Simulation summary

PBEsol+DMFT at 600 K with a fixed double counting, paramagnetic run on W₇Cr in Im3̄m finished: band gap of the paramagnetic state from DMFT = 0.0 eV, DMFT mass enhancement 1/Z = 1.09, coefficient of the T-linear electronic heat capacity per formula unit in DMFT = 10.8 mJ/(mol K²), equal-time local moment from DMFT = 1.928 Bohr magnetons, DMFT persistent local moment = 0.23 Bohr magnetons